Calculated properties

[ωB97M-V//ωB97X-D3(BJ)] gas-phase dissociative ionization e⁻ + PH2(OEt) → PH2⁺ + OEt + 2 e⁻ (remark: not checked against measurements; a structure keeps a stray imaginary mode): minimum energy thermochemically required for the reaction at 0 K = 13.05 eV
[B2GP-PLYP-D3(BJ)//ωB97X-D3(BJ)] the gas-phase dissociative ionization e⁻ + C2F5CH2OH → CF3CF2CH2 + OH⁺ + 2 e⁻, parent molecule: 2,2,3,3,3-pentafluoro-1-propanol (remark: this method's mean absolute error is over its lab check's limit): minimum energy thermochemically required for the reaction at 0 K = 16.81 eV